Computed values

crystal, system, theory, remark, co-adsorption energy of both molecules before reaction (negative if bound) [eV]
amorphous Si3N4 functionalized with NH2 (4.3/nm²) and NH (4.3/nm²), "etch step (*N)2SiF2 + HF(g) + H2O(g) → (*N)SiF3 + *NH + H2O(g) (HF breaking the Si-N back bond, with H2O as the proton's relay; once the site has reacted with 1 HF), at the Si that starts bonded to F at 1.59, F at 1.60, N at 1.71 and N at 1.73 Å, whose 1.71 Å bond breaks, 1.16 nm² cell", RPBE//r2SCAN+rVV10, "not checked against measurements; a proton is already shared or passed in the adsorbed state; one patch of a glass that a learned potential made; one site of one small amorphous model; the surface is metastable, as it has a lower form", -0.55
amorphous SiO2 (4.1 OH/nm²), "etch step (*O)3SiF + HF(g) + NH3(g) → (*O)2SiF2 + *OH + NH3(g) (HF breaking the Si-O back bond, with NH3 as the proton's relay), at a site where one Si atom starts bonded to F at 1.59, O at 1.60, O at 1.63, O at 1.63 Å, 1.45 nm² cell", HSE06-D3(BJ)//r2SCAN+rVV10, "not checked against measurements; a proton is already shared or passed in the adsorbed state; one patch of a glass that a learned potential made; one site of one small amorphous model; the reference surface relaxed to a lower form; the surface is metastable, as it has a lower form", -1.63